RP Sr5Ti4O13, (001) film clamped to the lattice of LaNiO3, space group Ccce by DFT (LDA) (remark: not checked against measurements) → energy of the strained cell relative to the stress-free cell 294.0 meV per formula unit, average in-plane normal stress (positive in tension) -7.6 GPa, imposed biaxial strain (positive values are tensile) -2.32 %